Calculated properties

MoTiHfN₃ (I4mm, No. 107) / MACE-MPA-0 (machine-learned potential) (remark: without LO-TO splitting) / highest Γ-point phonon frequency 592 cm^-1